Crystal; Space group; Case; Theory; Remark; Result
Cd1 Hg1 Se3 Zn1; Pmm2, orthorhombic; -; PBEsol; -; volume 26.3 Å³ per atom
Fe1 Ge3 Ir4; P4/mmm, tetragonal; -; LDA; doubtful: it includes the strain energy of another functional's geometry; formation energy 0.03 eV per atom
Ni4Au; R-3m; at 2 GPa; HSE06; doubtful: the cell isn't fully relaxed; volume 12.8 Å³ per atom
Ga4SiO8; C2/m; +1.5% biaxial strain in the (001) plane; r2SCAN; -; calculated smallest direct gap 3.207 eV
CaAg2S2; I4/mmm; -; PBE0; -; calculated band gap 2.01 eV
La1 Li1 S2; I4₁/amd, tetragonal; -; TPSS; doubtful: it includes the strain energy of another functional's geometry; formation energy -1.88 eV per atom
HfNbSi4C6; Cm; -; PET-MAD-S 1.6 (machine-learned potential); -; formation energy -0.12 eV per atom
Au1 Ca1 O2; C2/m, monoclinic; -; MACE-MPA-0 (machine-learned potential); -; volume 14.5 Å³ per atom
Ti2Co3Al; R-3m; on the lattice of Sc2Co3Al; TPSS; -; density of states within about 0.2 eV of the Fermi level 0.992 states/eV per atom
tetragonal scheelite bismuth vanadate; -; uniaxial [001] strain of +2%, laterally clamped; r2SCAN; -; "mean distance to the nearest neighbour 1.844 Å; shortest distance from Bi to its first shell of neighbours 2.433 Å; longest distance from Bi to its first shell of neighbours 2.516 Å"
ordered Cd₀.₆Zn₀.₄S; I4̄m2, tetragonal; -; HSE06; -; calculated smallest direct gap 2.451 eV
ordered AlAs₀.₂Sb₀.₈; R3m, rhombohedral; -; LDA; -; hole mass (harmonic mean over directions) 0.174 m_e